First-principles data

compound  space group  system  method  result
monoclinic Zn2LuSbO6  C2/m  -  MACE-MPA-0 (machine-learned potential)  lowest optical phonon at the zone centre (negative if imaginary) -137.8 cm⁻¹
trigonal Hg2Cd6S7Se  P3m1  -  SevenNet-0 (machine-learned potential)  lowest optical phonon at the zone centre (negative if imaginary) 14.72 cm⁻¹
cubic ScPt2Zn  Fm-3m  -  PET-MAD-S 1.6 (machine-learned potential)  lowest optical phonon at the zone centre (negative if imaginary) 81.75 cm⁻¹
rhombohedral V2WMn2  R-3m  -  PET-OMat-S (machine-learned potential)  lowest optical phonon at the zone centre (negative if imaginary) 201.7 cm⁻¹
tetragonal Ta5CoSi2  P-4m2  -  DFT (PBEsol)  lowest optical phonon at the zone centre (negative if imaginary) 102.7 cm⁻¹
monoclinic Mg4HgS4Te  Cm  -  MACE-MPA-0 (machine-learned potential)  lowest optical phonon at the zone centre (negative if imaginary) 31.01 cm⁻¹
Co2Pt2Ni3  Cm  -  EAM (force field)  lowest optical phonon at the zone centre (negative if imaginary) 82.60 cm⁻¹
triclinic AuCu4Ni2  P-1  -  EAM (force field)  lowest optical phonon at the zone centre (negative if imaginary) 102.7 cm⁻¹
tetragonal CsNaPo  P4/nmm  -  DFT (PBEsol)  lowest optical phonon at the zone centre (negative if imaginary) 37.64 cm⁻¹; mean electronic relative permittivity 5.053; onset of strong absorption (10 per μm) 2.556 eV; reflectance at 589 nm 21.87 %; refractive index at 589 nm 2.729; extinction coefficient at 589 nm 0.255
Pt5Rh3  R-3m  -  MACE-MPA-0 (machine-learned potential)  lowest optical phonon at the zone centre (negative if imaginary) 84.10 cm⁻¹
TaB3  R-3m  -  PET-OMat-S (machine-learned potential)  lowest optical phonon at the zone centre (negative if imaginary) 110.6 cm⁻¹
orthorhombic SrCa3Ti4O12  Amm2  -  MACE-MPA-0+D3(BJ) (machine-learned potential)  lowest optical phonon at the zone centre (negative if imaginary) -73.00 cm⁻¹
orthorhombic Mg3Y2Co2  Cmmm  -  hybrid DFT (HSE06)  lowest optical phonon at the zone centre (negative if imaginary) 76.51 cm⁻¹
trigonal Cs3RbK2Bi2  P3m1  -  PET-MAD-S 1.6 (machine-learned potential)  lowest optical phonon at the zone centre (negative if imaginary) 27.23 cm⁻¹
vacancy-ordered double perovskite cesium tellurium iodide  -  -  N12  lowest optical phonon at the zone centre (negative if imaginary) 14.87 cm⁻¹; mean electronic relative permittivity 4.801; long-wavelength refractive index (mean over directions) 2.191; birefringence (extraordinary less ordinary index) 0.000
monoclinic Pd8Zn2P  C2/m  -  PET-OMat-S (machine-learned potential)  lowest optical phonon at the zone centre (negative if imaginary) -67.27 cm⁻¹
cubic Ag3PTe4  P-43m  -  DFT (PBEsol)  lowest optical phonon at the zone centre (negative if imaginary) 17.55 cm⁻¹
tetragonal Ca2LuPd7P3  I-4m2  -  DFT (PBEsol)  lowest optical phonon at the zone centre (negative if imaginary) 58.86 cm⁻¹
tetragonal Ca3Ga2O6  I4/mmm  -  MACE-MPA-0 (machine-learned potential)  lowest optical phonon at the zone centre (negative if imaginary) 70.21 cm⁻¹
tetragonal V5CuOs4  P4/mmm  -  PET-OMat-S (machine-learned potential)  lowest optical phonon at the zone centre (negative if imaginary) 59.42 cm⁻¹
In3Ga2Sb4As  I-4m2  -  PET-OMat-S (machine-learned potential)  lowest optical phonon at the zone centre (negative if imaginary) 34.83 cm⁻¹
cubic RhPt3  Pm-3m  +2.4% (001) biaxial strain  DFT (PBEsol)  lowest optical phonon at the zone centre (negative if imaginary) 113.2 cm⁻¹
rhombohedral Au2CuSn4  R-3m  -  DFT (PBEsol)  lowest optical phonon at the zone centre (negative if imaginary) 37.77 cm⁻¹
tetragonal CaCu6Si2  P4/mmm  -  hybrid DFT (HSE06)  lowest optical phonon at the zone centre (negative if imaginary) 66.33 cm⁻¹
monoclinic Mg4CdZnS6  P2/m  -  r2SCAN+D4  lowest optical phonon at the zone centre (negative if imaginary) 66.88 cm⁻¹; mean electronic relative permittivity 5.743; long-wavelength refractive index (mean over directions) 2.397
orthorhombic KNaMgCdBi2  Pmm2  -  MACE-MPA-0 (machine-learned potential)  lowest optical phonon at the zone centre (negative if imaginary) 40.43 cm⁻¹
BaOsF6  R-3  -  SevenNet-l3i5 (machine-learned potential)  lowest optical phonon at the zone centre (negative if imaginary) 67.65 cm⁻¹
cubic Sc2GeS4  Fd-3m  -  SevenNet-0 (machine-learned potential)  lowest optical phonon at the zone centre (negative if imaginary) 27.39 cm⁻¹
tetragonal Ga2AlAs3  I-4m2  -2.4% (001) biaxial strain  DFT (r2SCAN)  lowest optical phonon at the zone centre (negative if imaginary) 77.37 cm⁻¹
VMn2Al5  I4/mmm  -  SevenNet-l3i5 (machine-learned potential)  lowest optical phonon at the zone centre (negative if imaginary) 142.8 cm⁻¹
B1 cadmium oxide  -  +2.25% strain along [001], no Poisson relaxation  DFT (r2SCAN)  lowest optical phonon at the zone centre (negative if imaginary) 208.5 cm⁻¹
hexagonal DySH  P-6m2  -  MACE-MPA-0 (machine-learned potential)  lowest optical phonon at the zone centre (negative if imaginary) 212.2 cm⁻¹